DFT results

amorphous Si2N2O with 1.7 NH2, 3.4 OH and 3.4 NH per nm², recoil ejection of OH from the surface, COM kick to OH along the outward normal, E_recoil = 7.624 eV, 1 O-Si bond to slab, group's O at depth 1.02 Å from topmost atom, A_cell = 1.18 nm², T = 0 K, one run by r2SCAN molecular dynamics (remark: a learned potential made the glass) -> potential energy change at 5.84 fs 1.42 eV, potential energy change at 12.97 fs 3.29 eV, potential energy change at 20.83 fs 4.60 eV, potential energy change at 31.49 fs 5.46 eV, potential energy change at 44.96 fs 5.98 eV, potential energy change at 62.96 fs 6.35 eV
interstitial nitrogen impurity just beneath the (100) face of iridium, 1.7 nitrogen atoms per nm², in the most stable of the sites lying up to 2.15 Å under the surface by rev-vdW-DF2 (remark: the real surface reconstructs, unlike this one) -> lowest of the three vibrational frequencies of N (host atoms fixed) 424 1/cm, wavenumber ν̃ of the second highest of three localised nitrogen vibrations in a static lattice 605 1/cm, frequency ν of the stiffest of the three localized N modes with the host held fixed 658 1/cm
Ni (space group Fm-3m), F trapped at a vacancy, ferromagnetic, F next to 9 Ni, including the vacancy's formation, F taken from F2 gas by r2SCAN on rescaled RPBE geometries (remark: not checked against measurements; this functional tends to overestimate metals' moments) -> E_sol (no ZPE) 0.24 eV, energy of solution E_sol corrected for zero-point vibrations using RPBE frequencies 0.23 eV
the gas-phase reaction [Ge(NMe2)2]2 → 2 Ge(NMe2)2 by a collision-limit estimate on r2SCAN-D4//PBE0-D3(BJ) (remark: not checked against measurements; at the collision or kT/h limit) -> maximum possible log10 k∞ at 400 °C, k∞ in s⁻¹ 13.1